Simulation summary

compound & symmetry & case & functional & EA [eV] \\
\hline
Rb₂Se₂ (11-20) & No. 189 & Rb-terminated, with 2 Rb and 6 Se beneath, from the bulk band edges & hybrid DFT (HSE06) & 1.28 \\
Br₅CoCs₃ (101) & No. 140 & terminated by a half-occupied layer of Br, with Br and Cs beneath, from the bulk band edges & hybrid DFT (HSE06) & 2.98 \\
Br₄Cs₂I₂Pd (101) & No. 139 & terminated by a half-occupied layer of I, with Cs beneath, from the bulk band edges & r²SCAN+rVV10 & 5.04 \\
ClHMnO (100) & No. 62 & terminated by Cl (out of OHCl), with Mn, OH (out of OHCl), OHCl, Mn, Mn, OHCl and OHCl beneath, from the bulk band edges & r²SCAN+U+rVV10 & 3.53 \\
Al₂Cu₂S₃Se (110) & No. 5 & S-terminated, with Al beneath, from the bulk band edges & DFT (r2SCAN) & 3.45 \\
CdI2-type titanium(II) chloride (11-21) & - & Cl-terminated, with Ti beneath, from the bulk band edges & r²SCAN+U+rVV10 & 2.82 \\
BCuSSe (011) & No. 24 & Cu-terminated, with Se beneath, from the bulk band edges & hybrid DFT (HSE06) & 2.77 \\
Cd₃O₄Zn (110) & No. 31 & ZnO-terminated, with CdO beneath, from the bulk band edges & hybrid DFT (HSE06) & 5.46 \\